Computed values

When monoclinic K4Sc2Si2O9 in C2 is calculated with r²SCAN, the heat of formation is -2.84 eV atom⁻¹. When triclinic Tl2SiS3 in P-1 is calculated with r²SCAN, the heat of formation is -0.70 eV atom⁻¹. When Ti2CH2 in P-3m1 is calculated with r2SCAN+rVV10, the heat of formation is -0.86 eV atom⁻¹. We ran r²SCAN on LiNiGe2 in Pbam and found that its heat of formation is -0.24 eV atom⁻¹. We ran r2SCAN+rVV10 on orthorhombic LiSCN in Cmcm and found that its heat of formation is -0.37 eV atom⁻¹. We ran r²SCAN on Re2BeAlSi2 in Amm2 and found that its heat of formation is -0.32 eV atom⁻¹. When hexagonal Pd3Tl2Bi in P6/mmm is calculated with r²SCAN, the heat of formation is -0.18 eV atom⁻¹. When orthorhombic Ag2SrSiSe4 in I222 is calculated with r²SCAN, the heat of formation is -0.88 eV atom⁻¹. We ran r²SCAN on cubic BaNiH3 in Pm-3m and found that its heat of formation is -0.36 eV atom⁻¹. We ran r2SCAN+rVV10 on tetragonal Ba2NbO3F2 in I4mm and found that its heat of formation is -3.38 eV atom⁻¹. We ran GGA-PBEsol on cubic Ca2PdPt in Fm-3m and found that its heat of formation is -0.73 eV atom⁻¹. When rhombohedral Li2TlFeF6 in R-3 is calculated with r2SCAN+U, the heat of formation is -2.69 eV atom⁻¹. When monoclinic SrCdSi2O6 in C2/c is calculated with r²SCAN, the heat of formation is -2.80 eV atom⁻¹. We ran r²SCAN on orthorhombic WB2 in Pmmn and found that its heat of formation is -0.35 eV atom⁻¹. We ran r²SCAN on rhombohedral MgTiN2 in R-3m and found that its heat of formation is -1.56 eV atom⁻¹. We ran GGA-PBEsol on rhombohedral ordered Cd0.5Zn0.5 in R-3m and found that its heat of formation is 0.09 eV atom⁻¹. We ran GGA-PBEsol on hexagonal Ta3CAs2 in P63/mmc and found that its heat of formation is -0.66 eV atom⁻¹. When NaOsO3 in Pm-3m is calculated with r²SCAN, the heat of formation is -1.39 eV atom⁻¹. When L12 TaCo3 is calculated with r²SCAN, the heat of formation is -0.08 eV atom⁻¹. When LiAsP2O7 in P1 (no spin) is calculated with r²SCAN, the heat of formation is -2.06 eV atom⁻¹. When tetragonal Cs2AgCuI4 in P-4m2 is calculated with r2SCAN+rVV10, the heat of formation is -1.00 eV atom⁻¹. We ran r²SCAN on cubic Pd2AlGe in Fm-3m and found that its heat of formation is -0.50 eV atom⁻¹. We ran rev-vdW-DF2 on rutile-type ZrO2 and found that its heat of formation is -3.57 eV atom⁻¹. Experimentally, ZrO2 (monoclinic, P21/c) has a formation enthalpy of -263.1 kcal/mol (298 K). When Hf3TiO8 in Fmm2 is calculated with r²SCAN, the heat of formation is -3.65 eV atom⁻¹. We ran r²SCAN on LiGa2 in Immm and found that its heat of formation is -0.26 eV atom⁻¹. We ran r²SCAN on orthorhombic ScZnAl in Imma and found that its heat of formation is -0.47 eV atom⁻¹. When TlICl in C2/c is calculated with r2SCAN+rVV10, the heat of formation is -0.74 eV atom⁻¹. We ran r²SCAN on trigonal P2O5 in P321 and found that its heat of formation is -2.05 eV atom⁻¹. Experiment gives P4O10 (hexagonal, R3c) a formation enthalpy of -2984 kJ/mol, or -2.2091 eV/atom (298 K). When monoclinic RhSe3 in C2/m is calculated with r2SCAN+D4, the heat of formation is -0.34 eV atom⁻¹. When triclinic KCdBS3 in P1 is calculated with r²SCAN, the heat of formation is -0.85 eV atom⁻¹. When rhombohedral LiMgCuBe3 in R-3m is calculated with r²SCAN, the heat of formation is 0.01 eV atom⁻¹. When monoclinic Ba2TiO4 in C2/m is calculated with r²SCAN, the heat of formation is -3.27 eV atom⁻¹. Experiment gives Ba2TiO4 (P21/c) a formation enthalpy of -2243 kJ/mol (298 K).